DFT results

[PBEsol+DMFT] VTiSe3Te [Cm]: largest persistent d-electron local moment in the paramagnet = 1.100 μB, maximum instantaneous local moment of a d shell = 2.072 μB, QP mass enhancement = 1.932